First-principles data

Formula & Functional & Remark & Bond dissociation energy at 0 K [eV] \\
\hline
bond scission in a free Zn(NH2)2 molecule to form Zn(NH2) and NH2 & r²SCAN-D4//ωB97X-D3(BJ) & not checked against measurements & 3.44 \\